Computed values

| formula | symmetry | case | theory | volume per atom [Å³/atom] |
|---|---|---|---|---|
| Pd7PbP2 | I4/mmm | - | r²SCAN | 15.9 |
| monoclinic BaAs₃ | C2/m | +1% [001] uniaxial strain | r²SCAN | 28.2 |
| orthorhombic Mn₃Fe₂Co₂ | Fmmm | under 1.5 GPa | r²SCAN | 12.6 |
| Sc4In3N7 | I4/mmm | I4/mmm order with 38% unlike pairs | PBEsol | 11.8 |
| antiperovskite Sr3SnO | Pm-3m | - | LDA | 25.3 |
| cubic Rb₃RhH₆ | Fm3̄m | under 3 GPa | r²SCAN | 14.9 |
| tetragonal PbGe₃ | I4̄2d | - | PET-OMat-S (machine-learned potential) | 28.3 |
| monoclinic C₂ZnN₂Se₂ | P2₁/c | - | rVV10 | 19.5 |